Formula; Symmetry; Theory; Electron density-of-states effective mass [m0]; CB effective density of states at 300 K [cm⁻³]; Spacing of the two lowest CBs [eV]; Effective hole mass [m0]; Density-of-states mass m_d* for holes [m0]; Hole effective density of states (Nv) at 300 K [cm⁻³]
RbSrPS4; P21/m; r2SCAN+rVV10; 0.84; 1.9e+19; 0.37; 1.4; 4.4; 2.3e+20
NaGa2Br3; I4/mmm; r2SCAN+rVV10; 0.87; 2e+19; 0.20; 0.44; 1.7; 5.7e+19
triclinic C14H16AlNS2; P-1; r2SCAN+rVV10; 14; 1.3e+21; 0.00; 7.0; 6.2; 3.9e+20
monoclinic Lu2Te4O11; C2/c; r2SCAN; 6.0; 3.7e+20; 0.00; 2.6; 3.0; 1.3e+20